crystal & symmetry & system & theory & remark & result \\
\hline
bare (0001) surface of α-Al2O3 & - & reaction SiMe2(NMe2)2 → SiMe2(NMe2)* + NMe2* (dissociative adsorption), surface cell area 1.37 nm² & r²SCAN+rVV10 & - & length of the newly formed Si-O bond in the product 1.69 Å; length of the newly formed N-Al bond in the product 1.81 Å \\
polar orthorhombic (Pca21) HfO2 with Ti on 6.25% of the cation sites & - & (111) film at -1% biaxial strain, one quasi-random Hf30Ti2O64 cell & r²SCAN+rVV10 & - & mean qB(Ti) 2.36 e; mean qB(Hf) 2.73 e; mean qB(O) -1.35 e \\
cubic InP & #216 & compressive loading in the [110] direction, uniaxial stress state & DFT (r2SCAN) & past the first instability in r2SCAN & relative volume change at 14% compressive strain -7.8 %; relative volume change at 16% compressive strain -9.2 %; relative volume change at 18% compressive strain -10.2 %; relative volume change at 19% compressive strain -10.6 %; relative volume change at 20% compressive strain -10.5 %; relative volume change at 20.5% compressive strain -10.6 % \\
CdTe & F-43m & in tension along [100], other stresses relaxed & DFT (r2SCAN) & past the first instability in r2SCAN & dilatation at 47.5% applied strain in tension 9.8 % \\
the reaction Rh(acac)(cod)(g) → Rh(s) + 29/4 C(s) + CO2(g) + 19/4 CH4(g) & - & acac: acetylacetonate, cod: 1,5-cyclooctadiene & optB88-vdW//rev-vdW-DF2 & this method missed its lab check, putting depositions too far uphill & ΔE_elec of reaction -4.48 eV; ΔG_rxn (200 °C, each gas at 1 bar) -7.93 eV; ΔG_rxn (300 °C, each gas at 1 bar) -8.57 eV; ΔG_rxn (400 °C, each gas at 1 bar) -9.19 eV \\
near-interface Si dangling bond (back bonds: 2 Si, 1 O) in HfO2 on Si(001) & - & depth 0.5 Å in the Si, upper (001) face against HfO2, interface 1 & hybrid DFT (HSE06) & one site in one model; this method failed its lab check & E − Ev of Si for the vertical +1 → 0 transition 0.78 eV; reorganization energy in the final charge state, q = +1 → 0 0.49 eV; E − Ev of Si for the vertical 0 → +1 transition -0.08 eV; reorganization energy in the final charge state, q = 0 → +1 0.37 eV; ΔQ between the relaxed geometries of charge states +1 and 0 3.7 amu^½ Å \\
Zn-substituted GaN (P63mc, Ga-site dopant fraction 2.08%, dopant density 9.2×10²⁰ cm⁻³) & - & regularly spaced neutral dopants, constrained to the pristine r2SCAN cell, no SO coupling & TASK on r²SCAN geometries & not checked against measurements & number of free holes per dopant atom 1 \\
the gas-phase dissociative electron attachment e⁻ + SiH3OO → SiH3O + O⁻ & - & parent molecule: silylperoxyl radical & PBE0-D3(BJ)//ωB97X-D3(BJ) & not checked against measurements & thermodynamic threshold energy at 0 K 1.30 eV \\